r2SCAN+D3(BJ) predicts that TaPdTe2 (P21/c) has a density of states within about 0.4 eV of the Fermi level of 0.381 states/eV per atom. DFT (PBEsol) gives a (110) slab of CaSc2In3 (P4/mmm) (10.1 Å thin film) a work function of 3.63 eV. AM05 predicts that a neutral Se-site vacancy (V_Se) in Cd6SSe2Te3 (P-4m2) (24-atom supercell, referenced to the pure elements) (remark: doubtful: it includes the strain energy of another functional's geometry) has a formation energy of 2.43 eV. HSE06 hybrid DFT predicts that the (110) surface of CaMgAuAl (C2/m) (8.1 Å film) has a work function of 3.92 eV. r2SCAN meta-GGA predicts that ZrCo5 (F-43m) has a lattice constant a of 6.715 Å. DFT (PBEsol) predicts that SnPb5O8 (P2/m) has a calculated band gap of 0.81 eV. DFT (PBEsol) gives SrIrZn2 (R-3m) a formation energy of -0.24 eV per atom. SOGGA11 gives Sn replacing Si (Sn_Si) (5-fold site) in Sr2Au4ZnSi3 (C222) (site fraction 1/9) (remark: doubtful: it includes the strain energy of another functional's geometry) a substitution energy of -0.49 eV. r2SCAN meta-GGA gives a (100) slab of K5AuCl4 (C2/m) (12.9 Å thin film) an electron affinity of 0.61 eV. vdW-DF2 gives a (11-20) slab of SrGa5 (P6/mmm) (11.4 Å thin film) a work function of 3.63 eV. HSE06 hybrid DFT gives a neutral Sn-site vacancy (V_Sn) (site 1 of 6) in Sn3Ge2 (Cm) (30-site supercell) a density of states within about 0.4 eV of the Fermi level of 0.190 states/eV per atom. HSE12s predicts that a (010) slab of Sn5GeSe6 (C2/m) (12.5 Å thin film) has an ionization energy of 4.82 eV. rVV10 predicts that a neutral S-site vacancy (V_S) (site 2 of 4) in Pt2S2SeTe (Cm) (36-site supercell) has a density of states within about 0.4 eV of the Fermi level of 0.326 states/eV per atom. BEEF-vdW predicts that LaCoNiP2 (I-4m2) has a density of states within about 0.2 eV of the Fermi level of 0.791 states/eV per atom, a spin polarisation near the Fermi level of -22.78 % and a largest spin moment on one atom of 0.830 μB. r2SCAN+SOC predicts that a neutral P-site vacancy (V_P) in BaPd8P2 (C2/m) (33-atom supercell, referenced to the pure elements) (remark: doubtful: it includes the strain energy of another functional's geometry) has a formation energy of 3.00 eV. DFT-LDA predicts that Y3Au2Ga (P4/mmm) has a density of states within about 0.4 eV of the Fermi level of 0.681 states/eV per atom. HSE06 hybrid DFT gives a (11-20) slab of Ti4GeC2Bi (P-6m2) (4.7 Å thin film) a work function of 3.73 eV. HSE06 hybrid DFT predicts that a neutral Zr-site vacancy (V_Zr) in ZrCu2Zn (Fm-3m) (32-site supercell) has a density of states within about 0.4 eV of the Fermi level of 0.393 states/eV per atom. MACE-MPA-0 (machine-learned potential) predicts that In replacing Zn (In_Zn) (site 2 of 3) in Zn2SiO4-V (site fraction 1/8) has a substitution energy of 0.74 eV. DFT-LDA predicts that Ga2SnI6 (R3) has a hole mass (harmonic mean over directions) of 1.294 m_e. DFT (PBEsol) gives a neutral N interstitial in Au5SiSb (P4/mmm) (28-atom cell, from the pure elements) a formation energy of 2.32 eV. HISS predicts that a sheet of Sn2PtS5Se (Cm) (2-layer slab) has a calculated smallest direct gap of 2.574 eV. CHGNet 0.3.0 (machine-learned potential) gives the (100) surface of SrPd2InSi (P4/nmm) (8.7 Å film) a surface energy of 0.52 J/m². HSE06 hybrid DFT predicts that S substituting for N in TaN (I41md) (1 in 18) (remark: doubtful: it includes the strain energy of another functional's geometry) has a substitution energy of 3.23 eV.